{"compound": "monoclinic SnMnZn2Cu2O6", "space_group": "Pm, #6", "system": "start: HSE06", "method": "spin-polarised G0W0 from HSE06", "separation between the conduction band edge and the lowest unoccupied d level in G₀W₀ starting from HSE06 [eV]": 3.85}